First-principles data

r²SCAN predicts that SnSiGe2 (P3m1) (+2% biaxial strain in the (0001) plane) (remark: doubtful: the k-mesh, or the interpolation on it, may be too coarse) has an average DOS within approximately ±0.2 eV of the Fermi level of 0.040 states/eV per atom.

rev-vdW-DF2 gives TiV2Sb (P42/mmc, #131) an average DOS within approximately ±0.2 eV of the Fermi level of 1.306 states/eV per atom.

r2SCAN+SOC predicts that Zr2NbSi2 (P4/mbm, #127) has an average DOS within approximately ±0.2 eV of the Fermi level of 0.391 states/eV per atom.

WC predicts that TaCuAl (P4/nmm, #129) has an average DOS within approximately ±0.2 eV of the Fermi level of 0.529 states/eV per atom.